DFT-r2SCAN gives BaSrPt2Ge6 (Amm2) (remark: doubtful: the k-mesh, or the interpolation on it, may be too coarse) a unit cell dimension a of 6.430 Å and a cell length b of 6.471 Å.
HSE06+D3(BJ) predicts that ZrPtSe<sub>2</sub>Te<sub>2</sub> (Pm, no. 6) has a calculated E<sub>g</sub> of 0.00 eV.
DFT-r2SCAN predicts that NaGaSbH (P3m1) has a hole conductivity effective mass (directional harmonic mean) of 0.155 m₀.
DFT-HSE06 predicts that Zn<sub>2</sub>PbO<sub>4</sub> (Fd-3m, no. 227) (on the lattice of Ni2PbO4) (remark: without LO-TO splitting) has a maximum zone-center phonon frequency (no LO-TO splitting) of 697 cm^-1.